Computed values

SiH3SiHSiH3* dissociation to SiH3SiH* + SiH3* on NiSi2(111)-Si by rev-vdW-DF2 => Si-Si distance in the transition state (breaking bond) 2.51 Å, magnitude of the transition state's imaginary frequency (rigid slab) 84 cm-1, net Bader charge on the adsorbate in the transition state 0.11 e, zero-point correction to the forward barrier -0.02 eV
SiH3SiH2SiH2(a) → SiH3SiH2(a) + SiH2(a) at the Si-terminated WSi2(112) surface, tetragonal polymorph by rev-vdW-DF2 => Si-Si distance in the transition state (breaking bond) 2.41 Å, magnitude of the transition state's imaginary frequency (rigid slab) 97 cm-1, net Bader charge on the adsorbate in the transition state 0.01 e, zero-point correction to the forward barrier -0.02 eV